DFT results

Within HSE06 on r2SCAN geometries, an In atom (bonded to 5 O at 2.06 to 2.22 Å) in amorphous InGaZnO4 of low density (4.75 g/cm³) (defect-free, quenched sample 5) (remark: such values missed their lab check, which had only other elements; a learned potential made the glass) is found to have a ¹¹⁵In quadrupole coupling C_Q (eQV_zz/h) of -186 MHz.
An In atom (bonded to 6 O; 2.72 Å from the defect) at interstitial H (charge -1; as a hydroxyl; nearest metals Zn at 2.6 Å, In at 2.7 Å, In at 2.8 Å, Zn at 2.9 Å and Zn at 2.9 Å) in a-In-Zn-O (cation ratio In:Zn = 1:3) was studied in r²SCAN (remark: such values missed their lab check, which had only other elements; a learned potential made the glass; it may ionize in a larger cell; metals trap two of the electrons, and in HSE06 such forms are almost never as stable as charge +1), where its ¹¹⁵In quadrupole coupling C_Q (eQV_zz/h) equals 305 MHz and its EFG asymmetry parameter η equals 0.41.
Within HSE06 on r2SCAN geometries, an In atom (bonded to 5 O; to 6 O without the defect; 2.59 Å from the defect) at an O vacancy holding one H (charge +1; as H on metal; the missing O was bonded to 2 In, 1 Ga and 1 Zn; nearest metals Zn at 1.9 Å, In at 2.2 Å, Ga at 2.4 Å, In at 2.6 Å and Zn at 3.1 Å) in a-InGaZnO (In:Ga:Zn = 2:1:2) (remark: such values missed their lab check, which had only other elements; a learned potential made the glass) is found to have a ¹¹⁵In quadrupole coupling C_Q (eQV_zz/h) of 207 MHz.
An In atom (bonded to 5 O; 3.88 Å from the defect) at an O vacancy (charge +2; the missing O was bonded to 2 In and 1 Ga; nearest metals Ga at 1.9 Å, In at 2.2 Å, In at 2.2 Å, In at 3.4 Å and In at 3.8 Å) in a-InGaZnO (In:Ga:Zn = 3:1:1) was studied in LAK on r2SCAN geometries (remark: such values missed their lab check, which had only other elements; a learned potential made the glass; includes a lasting rearrangement of the glass), where its ¹¹⁵In quadrupole coupling C_Q (eQV_zz/h) equals 227 MHz.
Within HSE06 on r2SCAN geometries, an In atom (bonded to 5 O; 2.76 Å from the defect) at interstitial H (charge -1; as a hydroxyl; nearest metals Ga at 2.4 Å, In at 2.7 Å, In at 2.7 Å, In at 2.8 Å and In at 2.8 Å) in a-InGaZnO (In:Ga:Zn = 2:1:1) (remark: such values missed their lab check, which had only other elements; a learned potential made the glass; metals trap two of the electrons, and in HSE06 such forms are almost never as stable as charge +1; the sign means little, as η is near 1) is found to have a ¹¹⁵In quadrupole coupling C_Q (eQV_zz/h) of 103 MHz.
An In atom (bonded to 5 O; to 6 O without the defect; 2.34 Å from the defect) at an O vacancy (charge 0; the missing O was bonded to 2 In and 2 Zn; nearest metals Zn at 1.6 Å, In at 2.0 Å, Zn at 2.1 Å, In at 2.3 Å and Zn at 3.4 Å) in amorphous In-Zn oxide (In:Zn = 1:1) was studied in HSE06 on r2SCAN geometries (remark: such values missed their lab check, which had only other elements; a learned potential made the glass; it may ionize in a larger cell), where its ¹¹⁵In quadrupole coupling C_Q (eQV_zz/h) equals -251 MHz.
An In atom (bonded to 6 O at 2.13 to 2.28 Å) in a-InGaZnO (In:Ga:Zn = 3:1:2) (defect-free, quenched sample 7) was studied in HSE06 on r2SCAN geometries (remark: such values missed their lab check, which had only other elements; a learned potential made the glass), where its ¹¹⁵In quadrupole coupling C_Q (eQV_zz/h) equals 78 MHz.
Within r2SCAN with semicore states, an In atom (bonded to 6 O at 2.09 to 2.33 Å) in a-In-Ga-O (cation ratio In:Ga = 3:1) (defect-free, quenched sample 1) (remark: such values missed their lab check, which had only other elements; a learned potential made the glass; the sign means little, as η is near 1) is found to have a ¹¹⁵In quadrupole coupling C_Q (eQV_zz/h) of 245 MHz.
Within LAK on r2SCAN geometries, an In atom (bonded to 6 O; 3.59 Å from the defect) at an O vacancy (charge +2; the missing O was bonded to 1 In, 1 Ga and 1 Zn; nearest metals Zn at 2.0 Å, Ga at 2.5 Å, In at 2.5 Å, Zn at 3.2 Å and Ga at 3.6 Å) in amorphous In-Ga-Zn oxide (In:Ga:Zn = 4:2:3) (remark: such values missed their lab check, which had only other elements; a learned potential made the glass) is found to have a ¹¹⁵In quadrupole coupling C_Q (eQV_zz/h) of -200 MHz.
Within HSE06 on r2SCAN geometries, an In atom (bonded to 5 O; 3.59 Å from the defect) at an O vacancy (charge +2; the missing O was bonded to 4 In; nearest metals In at 2.2 Å, In at 2.3 Å, In at 2.3 Å, In at 2.7 Å and In at 3.6 Å) in amorphous In2O3 (remark: such values missed their lab check, which had only other elements; a learned potential made the glass; includes a lasting rearrangement of the glass) is found to have a ¹¹⁵In quadrupole coupling C_Q (eQV_zz/h) of -208 MHz.
An In atom (with a share of the trapped electrons; neighbours O at 2.12, 2.25, 2.27 and 2.64 Å; nearest metal In at 3.19 Å; 2.48 Å from the defect) at interstitial H (charge -1; as a hydroxyl; nearest metals In at 2.5 Å, Zn at 2.6 Å, In at 2.7 Å, In at 2.7 Å and In at 3.0 Å) in a-InGaZnO (In:Ga:Zn = 4:1:1) was studied in LAK on r2SCAN geometries (remark: such values missed their lab check, which had only other elements; a learned potential made the glass; it may ionize in a larger cell; metals trap two of the electrons, and in HSE06 such forms are almost never as stable as charge +1), where its ¹¹⁵In quadrupole coupling C_Q (eQV_zz/h) equals -340 MHz and its EFG asymmetry parameter η equals 0.27.